DFT results

When C on O's site with added H near the interface of amorphous Al2O3 on bixbyite In2O3(001) (0.4 Å into the amorphous Al2O3 from interface 1) is calculated with HSE06 (remark: one site in one model; a metastable level; the passivant doesn't stay bonded at the defect; a nearby site is lower; a lower state of another sort isn't counted; includes a wider rearrangement of the stack; an unsure charge correction; its depth differs with its charge; this method missed its lab check), the +7/+6 transition level above the VBM of bixbyite In2O3 is 2.04 eV.